Computed values

Si(100)-(2×1):H with one H per dimer atom versus amorphous SiO2 with 4.1 OH nm⁻², initial uptake of HfCl4 after the inhibitor acetic acid (100 Pa; a layer with a one-molecule gap in each cell wherever it stays), precursor supplied at 10 Pa by transition-state theory on r2SCAN+rVV10 (no better than guessing on published processes) (remark: this method missed its lab check on sticking probabilities; first steps on ideal surfaces, not a film's selectivity; one patch of a glass that a learned potential made; the limits are for a further step that takes 1 s or no time; the slab has a lower form; this approach missed its lab check on selectivity; uptake on SiO2 may be too low) -> lower bound for the base-10 logarithm of the ratio of uptake rates on H-passivated Si versus SiO2 at 150 °C -20.1, lower bound for the base-10 logarithm of the ratio of uptake rates on H-passivated Si versus SiO2 at 250 °C -16.9, upper-bound log10 relative uptake rate on H-passivated Si with respect to SiO2 at 150 °C -13.7, upper-bound log10 relative uptake rate on H-passivated Si with respect to SiO2 at 250 °C -11.7